Simulation summary

* Ga₂AlB₂As₅ (No. 160), ordering with R3m symmetry, 30% of pairs unlike: DFT-r2SCAN formation energy per atom -0.15 eV/atom
* Pb2Ge3 (R3m): LAK (remark: doubtful: it includes the strain energy of another functional's geometry) formation energy per atom 0.22 eV/atom
* CaNi₂Al (No. 123): SevenNet-l3i5 (machine-learned potential) formation energy per atom -0.29 eV/atom
* MgHg₂Se₃ (No. 9): WC (remark: doubtful: it includes the strain energy of another functional's geometry) formation energy per atom -0.52 eV/atom
* ordered Sn₀.₅Ge₀.₂₅Si₀.₂₅ (No. 122): PBEsol+D3(BJ) (remark: doubtful: it includes the strain energy of another functional's geometry) formation energy per atom 0.08 eV/atom
* Hf₄PtSe₅Te₅ (No. 156): DFT-HSE06 (remark: doubtful: it includes the strain energy of another functional's geometry) formation energy per atom -1.10 eV/atom
* C₁₄H₁₀P₂ (No. 14): rVV10 formation energy per atom -0.01 eV/atom
* Nb₂Ti₂BiSb (No. 107): DFT (LDA) formation energy per atom -0.10 eV/atom